With PBE+D3(BJ), we obtain for As$_{2}$ScB$_{3}$N$_{6}$ (space group P3m1) a volume of 11 Å³/atom.